Simulation summary

| formula | system | method | bond length d(F-P) [Å] |
|---|---|---|---|
| gaseous tetrakis(trifluorophosphine)platinum (Pt(PF3)4) | F atom (bonded to P; one of 12 alike), isolated-molecule calculation | r2SCAN+rVV10 | 1.56 |